Calculated properties

HSE06 on r2SCAN geometries gives an excess Mg atom dissolved in OSG (SiCOH) with 1 methyl : 3 Si (εF = Eg/2, referenced to the VBM) (remark: not checked against measurements; the glass is a bond-switching model) an energetically favoured charge state of 2 e.
r2SCAN+rVV10 on r2SCAN geometries gives a single interstitial Mo atom in a-TiO2 (εF = Eg/2, referenced to the VBM) (remark: not checked against measurements; a learned potential made the glass) an energetically favoured charge state of 6 e.
r2SCAN+rVV10 on r2SCAN geometries predicts that an extra Ag atom in amorphous As2Se3 (Fermi level at mid-gap) (remark: the same calculation in r2SCAN missed its lab check; a learned potential made the glass; no lower charge was tried; the guest binds to a flaw of the glass in some cells) has an energetically favoured charge state of -1 e.
r2SCAN+rVV10 on r2SCAN geometries predicts that an extra Zn atom in organosilicate glass (SiCOH) with one methyl group to three Si (Fermi level at mid-gap) (remark: not checked against measurements; the glass is a bond-switching model; no lower charge was tried) has an energetically favoured charge state of 0.00 e.
HSE06 on r2SCAN geometries predicts that As on Ge's site at the 90° Shockley partial in Ge (Fd-3m) (Burgers vector 1/6⟨112⟩, line along ⟨110⟩, glide plane (111), core structure: glide set, with the double-period reconstruction, one defect per 16.1 Å of line) (remark: not checked against measurements; an electronic state is unsure) has a thermodynamically stable defect charge state at the core, midgap Fermi level of 1 e, a most stable charge state in the bulk with the Fermi level at mid-gap of 1 e and a core-site defect level (+1/-1) above bulk Ev of 0.56 eV.
HSE06 on r2SCAN geometries gives Ga on As's site at the As core of the 30° Shockley partial in GaAs (F-43m) (Burgers vector 1/6⟨112⟩, line along ⟨110⟩, glide plane (111), core structure: glide set, with its core atoms paired along the line, one defect per 16.0 Å of line) (remark: not checked against measurements) a thermodynamically stable defect charge state at the core, midgap Fermi level of -1 e, a most stable charge state in the bulk with the Fermi level at mid-gap of -1 e, a bulk defect level (+1/0) above Ev of 0.13 eV, a bulk defect level (0/-1) above Ev of 0.33 eV and a bulk defect level (-1/-2) above Ev of 0.73 eV.
PBEsol on r2SCAN geometries gives an interstitial In atom in a-SiO2 with an OH:Si ratio of 1:6 (εF = Eg/2, referenced to the VBM) (remark: not checked against measurements; the glass is a bond-switching model) an energetically favoured charge state of 1 e.
HSE06 on r2SCAN geometries gives one excess K atom in organosilicate low-k dielectric (SiCOH) with 1/4 of bridges as CH2 (εF = Eg/2, referenced to the VBM) (remark: not checked against measurements; the glass is a bond-switching model) an energetically favoured charge state of 1 e.
HSE06 on r2SCAN geometries gives an interstitial Ni impurity in carbon-doped silicon oxide (SiCOH) with 2 CH3 per 3 Si (εF = Eg/2, referenced to the VBM) (remark: not checked against measurements; the glass is a bond-switching model; a higher charge may be more stable) an energetically favoured charge state of 1 e.
PBEsol on r2SCAN geometries predicts that a single interstitial Ca atom in a-Al2O3 (εF = Eg/2, referenced to the VBM) (remark: not checked against measurements; a learned potential made the glass) has an energetically favoured charge state of 2 e.
HSE06 on r2SCAN geometries gives a single interstitial Mo atom in a-GeO2 (εF = Eg/2, referenced to the VBM) (remark: not checked against measurements; a learned potential made the glass; a higher charge may be more stable) an energetically favoured charge state of 1 e.
DD-PBE0 on r2SCAN geometries predicts that an interstitial Y atom in amorphous hydrogenated silicon nitride, a-SiN:H, containing 20 at.% H (εF = Eg/2, referenced to the VBM) (remark: not checked against measurements; the glass is a bond-switching model) has an energetically favoured charge state of 1 e.
r2SCAN gives one Mo interstitial in porous carbon-doped oxide (SiCOH) with a methyl-to-Si ratio of 2/3 (εF = Eg/2, referenced to the VBM) (remark: not checked against measurements; the glass is a bond-switching model; a higher charge may be more stable) an energetically favoured charge state of 1 e.
r2SCAN+rVV10 on r2SCAN geometries predicts that a single interstitial K atom in a-La2O3 (εF = Eg/2, referenced to the VBM) (remark: not checked against measurements; a learned potential made the glass) has an energetically favoured charge state of 1 e.
r2SCAN+rVV10 on r2SCAN geometries gives one Sb interstitial in porous carbon-doped oxide (SiCOH) with a methyl-to-Si ratio of 2/3 (εF = Eg/2, referenced to the VBM) (remark: not checked against measurements; the glass is a bond-switching model) an energetically favoured charge state of 0.00 e.
r2SCAN gives an extra Cu atom in organosilicate glass (SiCOH) with two methyl groups to three Si (Fermi level at mid-gap) (remark: not checked against measurements; the glass is a bond-switching model) an energetically favoured charge state of 1 e.
PBEsol on r2SCAN geometries predicts that a single interstitial Cu atom in a-MgSiO3 (εF = Eg/2, referenced to the VBM) (remark: not checked against measurements; a learned potential made the glass) has an energetically favoured charge state of 1 e.
DD-PBE0 on r2SCAN geometries predicts that an extra La atom in hydrogenated amorphous silicon nitride (SiN:H) with 20% H (Fermi level at mid-gap) (remark: not checked against measurements; the glass is a bond-switching model; the guest binds to a flaw of the glass in some cells) has an energetically favoured charge state of 1 e.
r2SCAN+rVV10 on r2SCAN geometries predicts that a single interstitial Ir atom in a-HfO2 (εF = Eg/2, referenced to the VBM) (remark: not checked against measurements; a learned potential made the glass) has an energetically favoured charge state of 1 e.
r2SCAN+rVV10 on r2SCAN geometries predicts that an extra Mo atom in amorphous Si4O5N2 (Fermi level at mid-gap) (remark: not checked against measurements; a learned potential made the glass; no lower charge was tried) has an energetically favoured charge state of 0.00 e.
DD-PBE0 on r2SCAN geometries predicts that a single interstitial Na atom in a-LaAlO3 (εF = Eg/2, referenced to the VBM) (remark: not checked against measurements; a learned potential made the glass) has an energetically favoured charge state of 1 e.
r2SCAN+rVV10 on r2SCAN geometries predicts that interstitial Zn in Si-rich a-SiN:H (13 at.% H) (εF = Eg/2, referenced to the VBM) (remark: not checked against measurements; the glass is a bond-switching model; no lower charge was tried) has an energetically favoured charge state of 0.00 e.
r2SCAN predicts that an excess Cu atom dissolved in OSG (SiCOH) with 1 methyl : 3 Si (εF = Eg/2, referenced to the VBM) (remark: not checked against measurements; the glass is a bond-switching model) has an energetically favoured charge state of 1 e.
HSE06 on r2SCAN geometries predicts that a single interstitial Co atom in a-HfO2 (εF = Eg/2, referenced to the VBM) (remark: not checked against measurements; a learned potential made the glass) has an energetically favoured charge state of 2 e.